pyrochlore Gd₂Ti₂O₇ by r2SCAN with the gap of HSE06, with independent particles → 365 nm k value of the film 0.00, index of refraction of the film at 365 nm 2.45
rhombohedral GeVO₂ (space group #166) by r²SCAN → α_sol (flat surface) 38 %, visible light transmission (VLT) at 200 nm film thickness 0.00 %, plasmonic quality factor −ε1/ε2 at 555 nm 1.53, reflectivity R(λ = 555 nm) 61 %
triclinic Li₂NiTi₄O₄(PO₄)₄ (space group #2) by r2SCAN+U → computed direct gap Eg^dir 3.57 eV
orthorhombic Au-Tl-Bi compound AuTl₂Bi (space group #63) by Meep, on r2SCAN+rVV10 → wire-grid polarizer extinction ratio at 248 nm 17.9 dB, wire-grid polarizer transmittance at 248 nm 46 %
monoclinic Sr-Zn-Sn compound SrZn₂Sn₂ (space group #11) by r²SCAN → net spin moment 0.00 Bohr magnetons per atom
orthorhombic strontium rhodium boride Sr₂Rh₅B₄ (space group #69) by r²SCAN → computed band gap Eg 0.00 eV
tetragonal copper zinc gallium telluride CuZn₂GaTe₄ (space group #121) by r²SCAN → phononic thermal conductivity κph parallel to the crystallographic a axis at 300 K from the BTE at the r2SCAN level 12.24 W/m·K, component of the lattice thermal conductivity tensor along b at 300 K (DFT-r2SCAN, BTE) 12.24 W/m·K, c-axis lattice thermal conductivity at 300 K from the Boltzmann transport equation with r2SCAN 12.05 W/m·K, r2SCAN BTE mean free path Λ50 at 50% thermal conductivity accumulation at 300 K 182.4 nm, average LTC at 300 K excluding isotope scattering, from r2SCAN Boltzmann transport calculations 12.48 W/m·K, four-phonon scattering fraction for heat-carrying modes at 300 K from the Boltzmann transport equation with r2SCAN 15.0 %
tetragonal titanium molybdenum germanide Ti₂MoGe₂ (space group #127) by r²SCAN → blueshift of the highest-frequency Raman-active mode under 1% linear compression 19.0 1/cm